[DFT (r2SCAN)] Ta2WO8 (Cm): volume per atom = 13.8 Å³/atom
[hybrid DFT (HSE06)] YRhIn2 (Cmcm, orthorhombic): lowest Γ-point phonon frequency excluding acoustic modes (imaginary reported as negative) = 82.56 cm⁻¹
[hybrid DFT (HSE06)] Sr4N2HCl (R-3m): calculated E_g (direct) = 2.931 eV, Voigt–Reuss–Hill shear modulus = 30.84 GPa, E_VRH = 75.87 GPa, elastic constant C11 = 103.6 GPa, elastic constant C12 = 29.74 GPa, elastic constant C13 = 21.64 GPa
[hybrid DFT (HSE06)] BaCaSe2O6 (R-3, rhombohedral): lowest Γ-point phonon frequency excluding acoustic modes (imaginary reported as negative) = 65.85 cm⁻¹
[DFT (r2SCAN)] ZnBeSi2As4 (I-4, tetragonal) (remark: doubtful): electron effective mass = 0.31 m_e
[DFT (r2SCAN)] Ca4Ga6O13 (I-43m, cubic), keeping the Ca4Al6O13 lattice: calculated electronic band gap = 3.93 eV
[PET-MAD-S 1.6 (machine-learned potential)] Cu2GeSSe2 (Imm2): Voigt–Reuss–Hill shear modulus = 27.18 GPa, E_VRH = 72.06 GPa, ν_H = 0.325, v_L (polycrystal) = 4.467 km s⁻¹, polycrystalline transverse sound velocity = 2.272 km s⁻¹, elastic-constant Debye temperature T_D = 277.1 K
[mBEEF] MgYNi4 (F-43m): mean density of states in a window of roughly ±0.2 eV centred on E_F = 0.651 states/eV per atom
[DFT (r2SCAN)] K3Na6As2P (Immm, orthorhombic): electron effective mass = 0.14 m_e
[PET-OMat-S (machine-learned potential)] Lu2SiSe (P4/mmm): bulk modulus B = 76 GPa
[DFT (PBEsol)] MgSc2HfO6 (R3, rhombohedral): Voigt–Reuss–Hill shear modulus = 80.42 GPa, E_VRH = 208.5 GPa, elastic constant C11 = 304.7 GPa, elastic constant C12 = 145.4 GPa, elastic constant C13 = 102.8 GPa, elastic constant C33 = 245.8 GPa
[PET-OMat-S (machine-learned potential)] Hf4GeC2S (P-6m2): lowest Γ-point phonon frequency excluding acoustic modes (imaginary reported as negative) = 65.52 cm⁻¹
[PET-MAD-S 1.6 (machine-learned potential)] Ti2GaC (R3m, rhombohedral): lowest Γ-point phonon frequency excluding acoustic modes (imaginary reported as negative) = 117.3 cm⁻¹
[DFT (PBEsol)] Sr2PdH4 (I4/mmm, tetragonal): lowest Γ-point phonon frequency excluding acoustic modes (imaginary reported as negative) = 93.02 cm⁻¹
[DFT (r2SCAN)] YGaAl3N5 (Imm2, orthorhombic), keeping the InGaAl3N5 lattice: calculated electronic band gap = 2.54 eV
[PET-OMAD-S (machine-learned potential)] W2ZrTiN4 (P3m1, trigonal): elastic constant C44 = 139.5 GPa, ν_H = 0.287, v_L (polycrystal) = 6.495 km s⁻¹, polycrystalline transverse sound velocity = 3.551 km s⁻¹, elastic-constant Debye temperature T_D = 543.3 K
[DFT (PBEsol)] Hf2IrCu (Fm-3m), on the lattice of Hf2FeCu: mean density of states in a window of roughly ±0.2 eV centred on E_F = 0.651 states/eV per atom, mean Fermi speed = 4.541 10⁵ m/s
[SCAN+rVV10] SbS2 (C2/m), -1% biaxial strain in the (001) plane: strain energy = 1.908 meV per atom, mean biaxial stress (tension positive) = -1.035 GPa
[DFT (r2SCAN)] Hf5Zn (P-62m, hexagonal): basal-plane ρλ = 64.68 10⁻¹⁶ Ω m², c-axis resistivity–mean free path product = 35.34 10⁻¹⁶ Ω m², ν_H = 0.268, v_L (polycrystal) = 3.826 km s⁻¹, polycrystalline transverse sound velocity = 2.155 km s⁻¹, elastic-constant Debye temperature T_D = 258.9 K
[DFT (r2SCAN)] La2Rh4CuNiB2 (I4/mmm, tetragonal): ΔH_f = -0.54 eV per atom
[MACE-MPA-0 (machine-learned potential)] CoCu2SiSe4 (I-42m, tetragonal) (remark: not the ground state): elastic constant C44 = 31.34 GPa, ν_H = 0.343, v_L (polycrystal) = 4.248 km s⁻¹, polycrystalline transverse sound velocity = 2.079 km s⁻¹, elastic-constant Debye temperature T_D = 251.7 K
[revPBE0+SOC] TlNaCdSnS4 (I-4): lowest Γ-point phonon frequency excluding acoustic modes (imaginary reported as negative) = 33.76 cm⁻¹
[r²SCAN+SOC] Ge3Si11 (R3m, rhombohedral), +0.8% [1-100] uniaxial strain: calculated E_g (direct) = 1.431 eV
[DFT (r2SCAN)] Mg2TiGeO6 (C2/m, monoclinic) (remark: doubtful): electron effective mass = 1.29 m_e